Compound, Symmetry, Case, Method, Remark, Result
CuAg, P4/nmm, "(101) face, 8.3 Å slab", optPBE-vdW, doubtful: it includes the strain energy of another functional's geometry, surface formation energy 1.17 J/m2
SnHgCa, -, "(10-10) thin film, thickness ≈ 8 Å, Ag substituted for the outermost Hg", DFT (r2SCAN), -, calculated band gap 0.00 eV
Sn4AuNi2, R-3m, "Cd(Au), site fraction 1/4", DFT (r2SCAN), -, N(E) within ~0.4 eV of EF 0.367 states/eV per atom
MoUC2, Pnma, "(001) face, 11.0 Å slab", DFT (r2SCAN), -, N(E) within ~0.2 eV of EF 1.059 states/eV per atom
YMn2Ga4, I4/mmm, "(101) surface, 8.0 Å film", HSEsol, -, work function φ 4.51 eV
BaAuO2, P63/mmc, "(11-20) surface, 10.5 Å film", WC, -, work function φ 4.31 eV
PdRhBaSb2, P4/nmm, "(100) face, 4.7 Å slab", DFT (r2SCAN), -, surface formation energy 0.62 J/m2
In2Zn5TeSe7, Cm, -, hybrid DFT (HSE06), -, ΔH_mix relative to Zn5In2Se8 (I-4m2) and Zn5In2Te8 (I-4m2) 8.835 meV per atom
Al3Pd2RhHf3, P-62m, "(10-10) face, 18.6 Å slab", DFT-PBEsol, -, surface formation energy 2.18 J/m2
SrCoAsO6, P312, "(11-20) surface, 9.7 Å film", hybrid DFT (HSE06), -, ionization potential (IP) 8.08 eV
Pt3Ba2, Cmce, "(110) face, 4.9 Å slab", r2SCAN+D3(BJ), -, surface formation energy 1.14 J/m2
Si2GeSn, P2/m, "(100) surface, 20.0 Å film, hydrogen-capped", hybrid DFT (HSE06), -, ionization potential (IP) 4.39 eV
Zn3Mg4, R-3, -, DFT (r2SCAN), -, unit-cell parameter a 12.35 Å; unit-cell edge length c 5.745 Å
M-fergusonite NbLuO4, -, "Sr(Lu), site fraction 1/4", WC, doubtful: it includes the strain energy of another functional's geometry, ΔE_sub 4.02 eV
CsNO2, P3_121, "Ge(N), dopant: Ge, 5.56%", hybrid DFT (HSE06), -, calculated E_LUMO − E_HOMO 2.230 eV; cell spin magnetic moment 1 Bohr magnetons; largest atomic spin magnetic moment 0.229 Bohr magnetons
LuAlO3, Pnma, "(001) surface, 7.6 Å film", PET-OMat-S (machine-learned potential), -, surface formation energy 1.61 J/m2
HfZnCu2S4, P-42m, -, DFT (r2SCAN), -, ΔHf -0.97 eV/atom
VTiGe, I4/mmm, -, HISS, -, N(E) within ~0.4 eV of EF 0.423 states/eV per atom
Pd2TiZr, P4/mmm, "(110) face, 13.0 Å slab", DFT (r2SCAN), -, N(E) within ~0.2 eV of EF 0.913 states/eV per atom
Ti5Ge2Sb, I4/mcm, -, r2SCAN+SOC, -, N(E) within ~0.4 eV of EF 0.945 states/eV per atom
GaIn5As3Sb3, P3m1, "neutral In(i), vs. pure elements, 36 atoms/cell", DFT-PBEsol, -, E_f 1.59 eV
NiFeAs, P31m, "neutral H(i), vs. pure elements, 27 atoms/cell", SevenNet-l3i5 (machine-learned potential), not the ground state, E_f 0.40 eV
Mo3TiSe8, Pmm2, "neutral Va(Se) (site 3 of 4), 48 atoms/cell", r2SCAN+rVV10, -, mean radial displacement of the defect's first coordination shell (positive outward) -0.035 Å; maximum host-atom displacement 0.078 Å
Zn4Pd5Pt4, -, "(110) thin film, thickness t ≈ 14 Å (ordered-cell indices), Ni substitution at the outermost Pt sites", HISS, doubtful, largest atomic spin magnetic moment 1.005 Bohr magnetons